Simulation summary

At the r2SCAN level, UNi2Al3 [P6/mmm] shows an Al quadrupolar coupling constant C<sub>Q</sub> (absolute value) of 5.77 MHz and a maximum aluminum nuclear quadrupole resonance (NQR) frequency of 1.72 MHz. At the r2SCAN level, FeCo<sub>15</sub>Ni<sub>4</sub> [No. 123] shows a ħω_p of 6.51 eV, a root-mean-square Fermi velocity of 4.57 ×10⁵ m/s, a ρ·λ of 7.86 ×10⁻¹⁶ Ω m², a minimum plasma energy ħω_p of 6.37 eV, a largest intraband plasma frequency of 6.59 eV and a ρλ product along the best axis of 7.24 ×10⁻¹⁶ Ω m². At the r2SCAN+rVV10 level, NiC2N2H4S4 [P21/c] shows a mean Ni Bader volume of 13.8 Å3, a mean C Bader volume of 8.7 Å3, a mean N Bader volume of 16.1 Å3, a mean H Bader volume of 3.2 Å3 and a mean S Bader volume of 26.9 Å3. At the HSE06 level, CrV<sub>2</sub>Se<sub>2</sub>S<sub>4</sub> [No. 7] shows a theoretical energy band gap of 0.1 eV. According to r2SCAN shifted to the HSE06 gap, Ba<sub>5</sub>SrO<sub>6</sub> [No. 12] has a n(0) of 1.91, a high-frequency dielectric constant ε<sub>∞</sub> of 3.64, a refractive index n (λ = 589 nm) of 1.95, a zero-frequency electronic birefringence Δn(0) of 0.001, a birefringence at 589 nm of 0.001 and a ν<sub>d</sub> of 28. At the r2SCAN level, YNiGaAl3 [Cmcm] shows an absorption cross section per particle volume (C<sub>abs</sub>/V) for a small sphere immersed in water, 400 to 700 nm of 12 μm²/μm³ and an absorption cross section per particle volume (C<sub>abs</sub>/V) for a small sphere immersed in water, 700 to 1350 nm of 4.6 μm²/μm³. At the r2SCAN level, LaRh<sub>4</sub>Sn<sub>6</sub> [No. 121] shows a modulus of rigidity of 54.7 GPa, a Young's modulus E of 142 GPa, a Poisson's ratio of 0.30, a ρ<sub>calc</sub> of 8.83 g cm⁻³, a bulk modulus of 116 GPa and a universal anisotropy factor A<sub>U</sub> of 0.39. At the r2SCAN level, ScCu<sub>4</sub>P<sub>2</sub> [No. 166] shows a ΔH<sub>f</sub> of -0.5 eV atom⁻¹.